DFT results

Q: What does transition-state theory on r2SCAN+rVV10 give for H2 adsorbed on a full inhibitor layer of methoxytrimethylsilane (bound by SiMe3(OMe) → SiC4H11O* + ½ H2; 2.6 per nm²) on bare Mo(110) (1.54 nm² cell, gas at 10 Pa) (remark: this method missed its lab check on layers' densities and losses; the adsorbed molecule has a nearly broken bond)?
A: The log10 of the equilibrium fractional coverage by the intact molecule, ignoring reactions (250 °C) is -5.0.